Simulation summary

According to PET-OMat-S (machine-learned potential), W$_{4}$Mn$_{8}$TiTa$_{3}$ (space group Pm-3m, No. 221) has a formation enthalpy of -0.1 eV/atom.